DFT results

crystal & symmetry & case & functional & remark & result \\
\hline
fluorinated bixbyite In2O3(111), with 3.4 F per nm² & - & ligand transfer F* + Si(CH3)4 → CH3* + SiF(CH3)3, which hands CH3 to a top In atom (originally bonded to 3 O and 3 F), 1.78 nm² cell & HSE06-D3(BJ)//r2SCAN+rVV10 & r2SCAN+rVV10 missed its lab check on barriers & forward activation barrier starting from the adsorbed reactant 1.64 eV; transition-state energy relative to the separated reactants 1.18 eV; reverse barrier from the adsorbed products 1.58 eV; overall energy barrier, desorption included (largest energy rise from any state to any later state) 1.64 eV \\
SiH2(CH3)2* dissociation into SiH2CH3* and CH3* on Co(0001) & - & - & rev-vdW-DF2 & not checked against measurements & ΔE_rxn (species adsorbed separately) -1.55 eV \\
reaction Ru(PhEt)(chd)(g) + 10 H2(g) → Ru(s) + C6H6(g) + 8 CH4(g) & - & PhEt: ethylbenzene, chd: 1,3-cyclohexadiene & CCSD(T) with measured sublimation enthalpies & - & reaction enthalpy at 298 K -7.36 eV \\
w-Ga0.75Sc0.25N:Lu with Lu at 2.08% of cation sites & - & zero stress, single Ga35Sc12LuN48 SQS, homogeneous polarization switching via the nonpolar h-BN-like phase & PBEsol & not checked against measurements & energy barrier for polarization reversal 236.3 meV per formula unit; ΔE between final and initial polarization states, E_final − E_initial, with dopants kept on their original sites 3.4 meV per formula unit; spontaneous polarization Ps (half the switched charge along c) 120.3 μC/cm² \\
fragmentation of gas-phase RhCl2(NH2)⁺ to NH2⁺ and neutral RhCl2 & - & - & ωB97M-V//ωB97X-D3(BJ) & not checked against measurements; unsure, as CCSD(T) disagrees & 0 K dissociation energy 3.79 eV \\
TiO2 in the rutile structure with Ba on 1 of the Ti sites and 1 O site left vacant in 12 formula units & - & lowest-energy configuration found, zero stress, space group P1 & r2SCAN+rVV10 & not checked against measurements; the rutile cell is probably only metastable; the rutile cell is partly reconstructed; the rutile cell can't hold a distortion that may lower it & computed bandgap 2.6 eV \\
interstitial H near the interface of SiO2 on 4H-SiC(1-100) & - & 0.9 Å into the amorphous SiO2 from interface 1, bonded to 1 O at charge +1, bonded to 1 O at charge -1 & r2SCAN & one site in one model; a metastable level in HSE06; the H stays a proton, with its electrons on the stack's own atoms; the same calculation in HSE06 missed its lab check & thermodynamic transition level ε(+1/0) relative to the 4H-SiC valence band maximum 1.08 eV; thermodynamic transition level ε(0/-1) relative to the 4H-SiC valence band maximum 1.27 eV \\
amorphous InZnO_x (In/Zn = 1/1) & - & O atom (bonded to 2 In and 2 Zn; to 3 In and 1 Zn without the defect; 2.37 Å from the defect) at an O vacancy holding one H (charge +1; as H on metal; the missing O was bonded to 1 In and 3 Zn; nearest metals Zn at 1.9 Å, Zn at 2.0 Å, Zn at 2.1 Å, Zn at 2.7 Å and In at 3.0 Å) & r2SCAN & not checked against measurements; a learned potential made the glass; includes a lasting rearrangement of the glass; without the cell's charged background, about 0.2 eV higher per unit of positive charge; with the core hole its sign may differ & ΔEB(O 1s, initial state) with respect to the pristine-film O average -0.41 eV; initial-state contribution to the O 1s binding energy shift, referenced to the same atom with no defect present -0.11 eV \\
Al & #225 & interstitial-interstitial B–N complex, periodic simulation cell of 108 sites & RPBE on rescaled r2SCAN geometries & not checked against measurements; takes r2SCAN's k-mesh correction, which is too large for this functional; only an order of magnitude, with no vibrational entropy & base-10 logarithm of the mass-action constant for pair formation at 100 °C (dilute solution, concentrations per host atom) 3.9; base-10 logarithm of the mass-action constant for pair formation at 400 °C (dilute solution, concentrations per host atom) 2.7 \\
amorphous InGaZnO4 (cooled at 3 K/ps) & - & Ga atom (bonded to 4 O at 1.81 to 1.92 Å), defect-free, quenched sample 3 & HSE06 on r2SCAN geometries & such values missed their lab check; a learned potential made the glass & NQCC C_Q for Ga-71 17.1 MHz \\
ZrO2:Sr (Pca2₁, 3.12% cation-site substitution, 1.56% of O sites vacant for charge balance) & - & (111) thin film, in-plane biaxial strain -1%, one Zr31SrO63 quasirandom supercell, homogeneous ferroelectric switching along the Pbcm path in which O²⁻ penetrates the cation planes & LDA & not checked against measurements & energy barrier for polarization reversal 125.6 meV per formula unit; ΔE between final and initial polarization states, E_final − E_initial, with dopants kept on their original sites -0.7 meV per formula unit; spontaneous polarization Ps (half the switched charge along c) 63.5 μC/cm² \\
P21/c monoclinic phase of Hf0.5Zr0.5O2 with Sc dopants at 6.25% of cation sites and charge-neutralizing O vacancies at 1.56% of sites & - & on a (111) polar-phase template at 0% epitaxial strain, in its own energetically favored orientation, one Hf15Zr15Sc2O63 quasirandom configuration & HSE06 on r2SCAN+rVV10 geometries & not checked against measurements; the monoclinic phase is strongly distorted & shift of the highest occupied level from its position in the polar Pca2_1 film, using anion alignment -0.17 eV; CBM relative to the polar Pca21 film's CBM, anion-aligned 0.16 eV \\